First-principles data

compound & system & method & result \\
\hline
neutral complex [Ru(C3H2O4)(OH)(H2O)3] in water & octahedral, doublet, ligand bound by 2 carboxyl O; ligand, in any protonation state: malonate & ωB97M-V/SMD//B3LYP-D4 with no outer waters & smallest Ru–O_carboxyl WBI 0.41; maximum bond order (Wiberg) between Ru and a coordinated carboxyl O 0.49; WBI(Ru–OH) 0.75; minimum ruthenium–water Wiberg bond index 0.26; largest Ru–water Wiberg bond order 0.30 \\
aqueous [Ru(C3H3O4)(H2O)4]²⁺ & octahedral, doublet, ligand bound by 2 carboxyl O, protonated at carboxyl O; ligand, in any protonation state: malonate & ωB97M-V/SMD//B3LYP-D4 with no outer waters & smallest Ru–O_carboxyl WBI 0.36; maximum bond order (Wiberg) between Ru and a coordinated carboxyl O 0.55; minimum ruthenium–water Wiberg bond index 0.33; largest Ru–water Wiberg bond order 0.40 \\